DFT results

* NaInO2 in R-3m: DFT-r2SCAN magnetic moment 0.00 μB per atom
* thortveitite-type Mn₂P₂O₇: r2SCAN+U density 3.72 g/cm³, energy above competing phases -30 meV/atom; vs expt.: density = 3.707 g/cm³
* CuVO₂ in C2/m, no. 12: r2SCAN+U density 5.38 g/cm³, energy above competing phases 49 meV/atom
* LaLu(BO₃)₂ in Pmc2₁, no. 26: r2SCAN+U ΔSCF, scaled to measurement estimated energy of Ce³⁺'s lowest 4f-5d absorption 4.19 eV
* Co₄ZnAl₃ in Im3̄m, no. 229, (110) face, treated as non-magnetic: DFT-r2SCAN surface energy 2.47 J/m²
* Co₂GaGe₂ in P3̄m1, no. 164: DFT-r2SCAN density 8.23 g/cm³, energy above competing phases 50 meV/atom, cohesive energy 4.08 eV/atom, states at Fermi level 0.30 per eV per atom
* Cr₃Mo₂O₁₂ in Pbcn, no. 60: DFT-r2SCAN shear modulus 44 GPa, Young's modulus 107 GPa
* Co₁₅Pt₅Cu₃Ga in P3̄m1, no. 164: DFT-r2SCAN formation energy -0.10 eV per atom
* BaNi₂Ge₂ in I4/mmm, no. 139: r2SCAN+rVV10 formation energy -0.50 eV per atom
* BaSc₂RuGe in P4/nmm, no. 129: DFT-r2SCAN bulk modulus 56 GPa
* W₅Al₂B₄ in Immm, no. 71: DFT-r2SCAN bulk modulus 284 GPa
* Sc2TiN3 in P4/nmm: LAK volume 10.9 Å³ per atom
* Fe₃Co₄Al in Im3̄m, no. 229: DFT-r2SCAN spin polarisation of the current, negative for the minority spin 93 %, lowest plasma frequency of any direction 5.30 eV, highest plasma frequency of any direction 5.30 eV, resistivity times mean free path 15.4 10⁻¹⁶ Ω m², resistivity times mean free path, along the best axis 15.4 10⁻¹⁶ Ω m², resistivity times mean free path, along the worst axis 15.4 10⁻¹⁶ Ω m²
* MgCdTe₂ in I4̄2d, no. 122: DFT-HSE06 calculated band gap 2.39 eV
* Mg₂VO₄ in I4₁/amd, no. 141, (110) face: r2SCAN+U adsorption energy of H on an anion 0.08 eV
* Ca₂Nd₂FeNb₃O₁₄ in P2/c, no. 13: r2SCAN+U bulk modulus 168 GPa
* MgCdAs₄ in F222, no. 22: QSGW calculated band gap 1.79 eV
* ZnUO4 in P2/c: DFT-r2SCAN formation energy -2.67 eV per atom
* TlYMgS₃ in Cmcm, no. 63, (010) face: HSE06, as a correction to r2SCAN+rVV10 electron affinity by HSE06 2.32 eV
* Mg4HfSn4GeF30 in P1: derived from HSE06, and from the study of self-trapping (r2SCAN, with the carrier's self-interaction removed), with any spin-orbit correction calculated band gap, with any spin-orbit shift, less the depth of the self-trapped hole's level 1.50 eV
* Ti₂BeAl in P4/mmm, no. 123, (102) face: DFT-r2SCAN work function 4.23 eV
* HfC in P6₃/mmc, no. 194: DFT-r2SCAN density 10.71 g/cm³, energy above competing phases 254 meV/atom, cohesive energy 7.82 eV/atom, states at Fermi level 0.07 per eV per atom; vs expt.: HfC (Fm-3m): density = 12.7 g/cm³ (ceramic, 298 K); HfC (cubic, Fm-3m): cohesive energy = 8.05 eV per atom (atomization energy from thermochemical data at 298 K)
* PtMo₂N₃ in P6̄m2, no. 187: DFT-r2SCAN magnetic moment 0.00 μB per atom
* Na2LiAl13Te20 in P1, (01-1) surface: DFT-r2SCAN surface energy 0.19 J/m²